Calculated properties

Within r2SCAN ΔSCF, Zr on Al's site next to Zr on Al's site in wurtzite AlN (space group P63mc) (charge -2, atom: Zr with 5 N at 2.10 to 2.64 Å, part of the defect) (remark: such values missed their lab check, which had only other elements) is found to have a Zr 3d initial-state CLS vs. Zr_Al (q = +1) of -3.99 eV.